DFT results

PBEsol on HSE06 geometries predicts that the Cu_{i}-La_{Hf} associate in monoclinic HfO2 [P2_1/c] (charge +1, spin 1/2, about C1 symmetry, nucleus: Hf with 7 O at 2.06 to 2.21 Å and 1 Cu at 2.56 Å, 2.56 Å from the atom with the most spin) (remark: hardly checked against measurements for such a metal; the isotropic part lacks core polarization) has a Hf-177 isotropic HFCC of -5.33 MHz and a ¹⁷⁷Hf anisotropic hyperfine parameter b (A∥ = a + 2b) of -0.22 MHz.